Calculated properties

We ran r2SCAN+rVV10 on a full inhibitor layer of butanal (bound by butanal → C4H7O* + ½ H2) on clean Ru(0001) (in-plane cell area 1.57 nm², areal density of 3.8 molecules/nm²) and found that its mean C-Ru bond length to the surface is 2.32 Å, its mean O-Ru bond length to the surface is 2.18 Å, its mean Bader (QTAIM) charge of a molecule's largest adsorbed fragment is -0.63 e and its difference in cell dipole moment, inhibited minus uninhibited surface (positive if its positive end points outward) is 1.15 e Å.
When Pt on Si's site in 4H-SiC [P63mc] (4H polytype, hexagonal (h) Si site, charge +2, no free-carrier scattering, 1e20 defects/cm³, 300 K, relaxation-time approximation) is calculated with PBEsol (partly with r2SCAN force constants) + T-matrix and Boltzmann transport (remark: the same calculation in r2SCAN missed its lab check on dopants that give free carriers; the defect's scattering is probably a little low; from a small supercell, whose images affect the defect strongly), the upper cutoff frequency for 50% of the cumulative phonon thermal conductivity is 5.9 THz and the phonon mean-free-path threshold below which 50% of heat conduction occurs is 92 nm.
When the gas-phase reaction ScCl2(NHtBu) → ScCl2 + NHtBu is calculated with CCSD(T)//PBE0-D3(BJ) (remark: not checked against measurements), the bond-breaking enthalpy at 298 K is 416.0 kJ mol⁻¹.
We ran spin-polarized r2SCAN+rVV10 on geometries relaxed without spin on a shorted capacitor of wurtzite Al0.67Sc0.33N (0001) between Ti-ended TiN(111) electrodes (8 cation planes thick, ordered alloy with zigzag chains of the rarer cation, rock-salt TiN strained to fit the film, single domain, with 1/3 N added for each outermost cation at its top interface, polarized toward the top interface) (remark: the same calculation in HSE06 missed its lab check; the electrode is strained by up to 5.6%) and found that its electron barrier Φe at the interface with negative bound polarization charge is 0.67 eV, its electron Schottky barrier height with polarization pointing toward the interface is 1.62 eV, its p-type Schottky barrier with polarisation pointing away from the interface is 2.70 eV and its hole Schottky barrier height with polarization pointing toward the interface is 1.74 eV.
When the Zn–vacancy complex (Zn_Al–Va_O) in corundum (Al2O3) (charge +1, atom: Al with 5 O at 1.79 to 1.94 Å, 2.1 Å from the defect) is calculated with r²SCAN, the net Bader charge on Al in the ground state is 2.49 e and the Δq_Bader(Al) relative to the pristine bulk is -0.03 e.
We ran r²SCAN on an O atom (bonded to 1 In and 2 Ga; to 2 In and 2 Ga without the defect; 3.92 Å from the defect) at an O vacancy (charge +2; the missing O was bonded to 1 In and 2 Ga; nearest metals Ga at 1.7 Å, Ga at 1.9 Å, In at 2.2 Å, In at 3.2 Å and Ga at 3.5 Å) in amorphous oxide of In and Ga in the atomic ratio 1:2 (remark: such values missed their lab check; a learned potential made the glass) and found that its ¹⁷O QCC (C_Q) is 4.65 MHz and its quadrupole asymmetry parameter η is 0.67.
We ran r2SCAN+rVV10 on the reaction Si-O + H2O → Si-OH + H-O of one molecule with one Si-O bond in densified amorphous SiO2 (at one 1.62 Å bond picked as typical, with the attacked Si bonded to 4 O, and the leaving O to 2 Si at an angle of 137° to the bond, before the molecule comes) (remark: the glass is a bond-switching model) and found that its Bader charge on the attacked Si atom is 3.27 e and its QTAIM charge of the leaving O atom is -1.63 e.
We ran r2SCAN-D4//ωB97X-D3(BJ) on the gas-phase dissociative electron attachment e⁻ + TaCl2 → TaCl⁻ + Cl (remark: not checked against measurements; includes a large, rough spin-orbit shift; a ground state's spin is unsure) and found that its thermodynamic threshold (T = 0 K) is 4.19 eV.